HSE06 hybrid DFT predicts that MoP2 (C2/m) (remark: doubtful: it includes the strain energy of another functional's geometry) has an energy per atom referenced to the Cmc21 structure of 41.20 meV/atom.

rev-vdW-DF2 gives SiSe (P63mc) an energy per atom referenced to the Cmc21 structure of 487.6 meV/atom.

MS2 predicts that HBr (I4mm) (remark: doubtful: it includes the strain energy of another functional's geometry) has an energy per atom referenced to the Cmc21 structure of 20.58 meV/atom.

rev-vdW-DF2 predicts that SiP (C2/m) has an energy per atom referenced to the Cmc21 structure of -1.450 meV/atom.